Calculated properties

We ran ωB97M-V//ωB97X-D3(BJ) on the gas-phase dissociation Ti(OMe)4(NHMe2)⁺ (in loosely held pieces) → Ti(OMe)3(NHMe2)⁺ + OCH3 (remark: not checked against measurements; DFT may falsely share the charge between the ion's pieces) and found that its dissociation energy at 0 K is 1.10 eV.
We ran optB86b-vdW on WSSe (S-W-Se upward) sliding atop WSSe (Se-W-S upward) from AbA BcB to AbA CaC stacking (biaxial strain ε = -4%, site order: bottom to top, uppercase = anion) (remark: not checked against measurements) and found that its lattice constant (fixed at the lone layer's with this strain) is 3.102 Å, its change in the electrostatic potential step (vacuum above minus below) is 112.6 mV, its switchable 2D polarization (half the magnitude of the change in the vertical dipole per area) is 0.498 pC/m, its 2D elastic constant C11 of one layer is 188.8 N/m and its 2D elastic constant C12 of one layer is 34.9 N/m.
When the 8-formula-unit BaZrO3 perovskite supercell with 1 Al substituted for Zr and 1 F for O (lowest-energy configuration found, zero stress, space group P4, pseudocubic axes with a ≤ b ≤ c) is calculated with DFT (LDA) (remark: not checked against measurements; its symmetry isn't settled), the lattice constant a is 4.099 Å, the lattice constant b is 4.099 Å, the lattice constant c is 4.149 Å, the volume per formula unit is 69.72 Å³ and the mean bond angle at the anions that join octahedra is 173.4 degrees.
When V_O near the a-SiO2/β-Ga2O3(010) interface (d = 1.5 Å from interface 1 into a-SiO2, local coordination 2 × Si) is calculated with HISS (remark: one site in one model; shallow levels aren't counted; includes a wider rearrangement of the stack), the stable charge with the Fermi level at the VBM of β-Ga2O3 is 2 e and the stable charge with the Fermi level at the CBM of β-Ga2O3 is 0.00 e.
We ran HSE06 on r2SCAN geometries on an H atom (neighbours In at 1.92 Å (which has 5 O), In at 2.12 Å (5 O); nearest O at 2.42 and 2.45 Å) at interstitial H (charge -1; as H on metal; nearest metals In at 1.9 Å, In at 2.1 Å, Ga at 2.3 Å, Ga at 2.6 Å and In at 2.8 Å) in non-crystalline In–Ga–Zn oxide with [In]:[Ga]:[Zn] = 10:1:1 (remark: such values missed their lab check, which had only other elements; a learned potential made the glass; usually not the lowest form at this charge) and found that its quadrupole coupling C_Q of ²H is 0.044 MHz and its field-gradient asymmetry η is 0.23.
We ran ωB97M-V/SMD//B3LYP-D4 on the aqueous cleavage of the Si-O bond of Si(OH)3-OSi(NH2)3 (a cluster model of silicon oxynitride) by acid hydrolysis with H3O⁺ (3 further explicit waters, etchant at 1 mol/L, associative path) (remark: this method missed its lab check) and found that its gas-phase electronic part of the Gibbs energy barrier at 25 °C is 135.4 kJ/mol, its continuum solvation part of the Gibbs energy barrier at 25 °C is -41.6 kJ/mol, its zero-point part of the Gibbs energy barrier at 25 °C is 0.4 kJ/mol, its thermal enthalpy part of the Gibbs energy barrier at 25 °C is 1.1 kJ/mol and its entropic (-TΔS) part of the Gibbs energy barrier at 25 °C is -2.9 kJ/mol.
We ran a mean-field microkinetic model on optB88-vdW//rev-vdW-DF2 (worse than guessing on published processes) on thermal MoSi2 ALD on Si-terminated hexagonal MoSi2(10-11) using a MoF6/Si3H8 pulse sequence (doses: 10 Pa for 2 s then 100 Pa for 10 s, with 5 s purges) (remark: this model missed its lab check; some by-products' volatility is assumed; saturation is unsure, as dense layers rebuild the surface; self-limited growth) and found that its net Mo growth per cycle (100 °C) is 3.6 atoms/nm² and its net Si growth per cycle (100 °C) is 6.9 atoms/nm².
We ran optB88-vdW//rev-vdW-DF2 on atomic C adsorbed on Rh(211) precovered with 9.4 CO per nm² (1.07 nm² cell) (remark: the same calculation in rev-vdW-DF2 missed its lab check on clean surfaces) and found that its formation energy (against CH4(g) and H2(g)) is 1.31 eV and its change in adsorption energy from the clean surface (positive if weaker) is 0.24 eV.
When LiF (Fm-3m) (under (001)[110] shear, all other stress components relaxed) is calculated with RPBE (remark: the same calculation in r2SCAN missed its lab check), the ideal shear strength (first peak of the true stress) is 7.12 GPa.
We ran ωB97M-V/SMD//B3LYP-D4 on the aqueous cleavage of the Si-Sb bond of SiF3-SbH2 (a cluster model of antimony-doped silicon) by F⁻ (3 added explicit waters, c(etchant) = 1 mol/L, associative path instead of the lowest path located) (remark: this method missed its lab check; rough, as a constrained structure stands in for a saddle) and found that its Gibbs energy barrier at 25 °C (largest rise from the reactants or any minimum reached first) is 39.3 kJ/mol.
When the dissociation of adsorbed Ir(CH2CHCH2)3 into adsorbed Ir(CH2CHCH2)2(CH2CCH2) and H on CH2CHCH2-precovered Ir(111) (1.9 CH2CHCH2 per nm²) (simulation cell of 1.61 nm² in the surface plane) is calculated with harmonic transition-state theory on rev-vdW-DF2 (remark: this method missed its lab check on clean surfaces' barriers; may be too fast, as any rise to the separated fragments isn't counted), the log10 of the forward rate constant in s⁻¹ (200 °C) is 9.1, the log10 of the forward rate constant in s⁻¹ (300 °C) is 9.7 and the log10 of the forward rate constant in s⁻¹ (400 °C) is 10.1.
We ran HSE06 on r2SCAN geometries on a Zn atom (bonded to 3 O; 3.48 Å from the defect) at an O vacancy holding one H (charge +1; as H on metal; the missing O was bonded to 1 In and 3 Zn; nearest metals Zn at 2.0 Å, Zn at 2.1 Å, In at 2.4 Å, Zn at 2.8 Å and Zn at 3.4 Å) in amorphous InZnO_x (In/Zn = 1/3) (remark: such values missed their lab check; a learned potential made the glass) and found that its quadrupole coupling C_Q of ⁶⁷Zn is 54.9 MHz.
We ran DFT-r2SCAN on an O atom (bonded to 1 In and 2 Ga; to 2 In and 2 Ga without the defect; 2.91 Å from the defect) at an O vacancy (charge 0; the missing O was bonded to 2 In and 2 Ga; nearest metals In at 1.8 Å, Ga at 1.8 Å, In at 2.1 Å, Ga at 2.3 Å and Ga at 3.7 Å) in amorphous In-Ga oxide (In:Ga = 2:1) (remark: not checked against measurements; a learned potential made the glass; with the core hole its sign may differ) and found that its initial-state O 1s binding-energy shift (relative to its element's mean in the defect-free film) is -0.02 eV and its initial-state O 1s binding-energy shift (relative to the same atom without the defect) is 0.05 eV.
We ran ωB97M-V/SMD//B3LYP-D4 on the aqueous cleavage of the Sn-O bond of Sn(OH)3-OSi(OH)3 (a cluster model of a silicate of Sn) by HF with H3O⁺ (3 further explicit waters, etchant at 1 mol/L, its parts already together, a path on which the metal first binds the new group) (remark: this method missed its lab check; includes the metal's uptake of water; the metal may hold too few waters; forms with a further bridge, which can be much lower, were left out) and found that its electronic energy of the third transition state relative to the separated reactants (Sn-O breaks) is -125.9 kJ/mol.
We ran rev-vdW-DF2 on the reaction Ti(N(CH3)2)2Cl2* → Ti(N(CH3)2)Cl2* + N(CH3)2* on Al-terminated γ-TiAl(110) precovered with 3.7 CH3CH(CH2)CH3 per nm² (simulation cell of 1.37 nm² in the surface plane) (remark: this method missed its lab check on clean surfaces' barriers; the surface itself rearranges; the layer rearranges into a higher form than its reference, and a lower one may exist; may include a further rebuilding of the surface; it binds differently on the clean surface) and found that its energy of the transition state less that on the clean surface, both relative to the gas is 3.24 eV.
We ran PBEsol ΔSCF on r2SCAN+rVV10 geometries on a surface Hf atom (bonded to 6 O, and to O of the adsorbate; 1.1 Å below the adsorbate-free surface's top heavy atom) beside intact adsorbed MoO2Cl2 on hydroxylated m-HfO2(001) at a bridging OH coverage of 7.6 nm⁻² (at a coverage of 0.95/nm²) (remark: its lab check passed, but had no case like this; its calibration, in a metal, may not carry over; less sure for a transition metal in a compound) and found that its core-level Hf 4f7/2 binding energy (from the vacuum level of the adsorbate-free surface, calibrated to one measured line) is 21.36 eV.
When the loss of C2H5 from Al(C2H5)3* to give Al(C2H5)2* + C2H5* on Al-terminated θ-CuAl2(001) already covered by 6.2 C2H5 per nm² (simulation cell of 1.46 nm² in the surface plane) is calculated with harmonic transition-state theory on optB88-vdW//rev-vdW-DF2 (remark: the same calculation in rev-vdW-DF2 missed its lab check on clean surfaces' barriers; the surface itself rearranges; the layer has a lower arrangement that the search missed; the layer rearranges into a higher form than its reference, and a lower one may exist; may be too fast, as any rise to the separated fragments isn't counted), the log10 of the forward rate constant in s⁻¹ (200 °C) is -17.8, the log10 of the forward rate constant in s⁻¹ (300 °C) is -13.2 and the log10 of the forward rate constant in s⁻¹ (400 °C) is -10.0.
We ran ωB97M-V//r2SCAN+rVV10 on CF4 adsorbed on α-cristobalite SiO2(101) with 4.9 F per nm² (coverage 0.61 per nm², intact) (remark: not checked against measurements) and found that its adsorption energy (negative if bound) is -0.22 eV.
We ran HSE06 ΔSCF on r2SCAN+rVV10 geometries on an O atom (in HOZn; bonded to H and Zn, and to Zn of the surface) of the adsorbed product of the step O-ZnEt* + OH → O-Zn(OH)* + Et (earlier: ZnEt2 binds at O-H and loses Et as C2H6) on hydroxylated wurtzite ZnO(0001) with a bridging OH density of 5.6 × 10¹⁴ cm⁻² (at a coverage of 0.92/nm²) (remark: not checked against measurements; the slab has an unscreened polarization field; the product may have lower forms) and found that its core-level O 1s binding-energy shift (relative to O bonded to 2 H in gaseous H2O) is -5.10 eV.
We ran RPBE on r2SCAN geometries on interstitial B in amorphous Hf41Si11N48 (largest-void insertion with ionic relaxation, mean of the per-site values) (remark: not checked against measurements; a learned potential made the glass) and found that its solution energy (against bulk B) is 0.57 eV.
We ran DFT-r2SCAN on an O atom (bonded to 1 Ga and 3 Zn; 3.92 Å from the defect) at an O vacancy holding two H (charge 0; as two H on metals; the missing O was bonded to 2 Ga and 1 Zn; nearest metals Zn at 1.7 Å, Ga at 2.3 Å, Ga at 2.3 Å, Zn at 3.4 Å and Ga at 3.4 Å) in amorphous Ga-Zn oxide (Ga:Zn = 1:2) (remark: such values missed their lab check; a learned potential made the glass) and found that its quadrupole coupling C_Q of ¹⁷O is -2.36 MHz and its field-gradient asymmetry η is 0.88.
When V_Ga near the Al2SiO5/GaN(0001) interface (3.5 Å inside GaN from its Ga-polar (0001) interface with Al2SiO5 (interface 1), bonded to 4 N) is calculated with DFT-r2SCAN (remark: one site in one model; a metastable level in HSE06; the defect moves or rebonds away from this site; includes a wider rearrangement of the stack; not converged with the cell's size; the same calculation in HSE06 missed its lab check), the transition level above valence band of GaN (+2/+1) is 1.71 eV and the transition level above valence band of GaN (+2/-1) is 1.34 eV.
We ran r2SCAN ΔSCF on the vacancy–strontium complex (V_O–Sr_La) in hexagonal La2O3 (P-3m1) (charge +1, on the O site with 4 La at 2.37 to 2.45 Å, atom: O with 5 La at 2.63 to 2.78 Å and 1 Sr at 2.68 Å, 2.7 Å from the defect) (remark: such values missed their lab check) and found that its core-level O 1s binding-energy shift (relative to the same site in the perfect crystal) is -0.01 eV, its core-level O 1s binding-energy shift (relative to the mean over O's sites in the perfect crystal) is -0.27 eV, its initial-state part of the O 1s shift (relative to the same site in the perfect crystal) is -0.05 eV and its final-state (screening) part of the O 1s shift (relative to the same site in the perfect crystal) is 0.04 eV.
We ran DD-PBE0 on HSE06 geometries on Fe on Ga's site next to Zn on Ga's site in β-Ga2O3 (C2/m) (charge 0, spin 2, on the Ga site with 4 O at a mean 1.84 Å and the Ga site with 6 O at a mean 2.00 Å, about C1 symmetry, nucleus: O with 3 Ga at 1.86 to 2.06 Å and 1 Fe at 2.13 Å, 2.13 Å from the atom with the most spin) and found that its isotropic ¹⁷O hyperfine coupling a is -10.7 MHz, its axial ¹⁷O hyperfine coupling b (A∥ = a + 2b) is -2.98 MHz, its quadrupole coupling eQVzz/h of ¹⁷O is -2.19 MHz and its net spin on the atom (in its Voronoi cell) is 0.059 electrons.